First-principles data

Q: What does GGA-PBEsol give for cubic Fr2RbLuF6 [No. 225]?
A: The formation energy is -3.27 eV per atom.

Task: estimate the HSE result for monoclinic FeCo6Ga3 [No. 11] (remark: doubtful: it includes the strain energy of another functional's geometry).
Answer: formation energy -0.25 eV per atom

Task: estimate the GGA-PBEsol result for orthorhombic CrRu3Al2 [No. 65].
Answer: formation energy -0.44 eV per atom

Task: estimate the vdW-DF2 result for tetragonal WMo2Al [No. 131].
Answer: formation energy -0.17 eV per atom

Q: What does r2SCAN+rVV10 give for rhombohedral Ca3Cu7ZnAg [No. 166] (remark: doubtful: it includes the strain energy of another functional's geometry)?
A: The formation energy is -0.11 eV per atom.

Q: What does vdW-DF2 give for a 2D slab of monoclinic CaPb2O2Cl2 [No. 12] (1 layer thick)?
A: The formation energy is -2.03 eV per atom.

Task: estimate the r²SCAN result for Nb2CrMo3 [R-3m].
Answer: formation energy 0.12 eV per atom

Task: estimate the GGA-PBEsol result for tetragonal VMo [No. 129].
Answer: formation energy -0.11 eV per atom